First-principles data

| formula | system | functional | remark | water coverage [H2O per nm²] |
|---|---|---|---|---|
| (01-11) surface of hexagonal (P-3m1) La2O3 | Δμw = -1.5 eV relative to an isolated H2O molecule at 0 K, most stable of the terminations sampled | r2SCAN+rVV10 | not checked against measurements | 1.8 |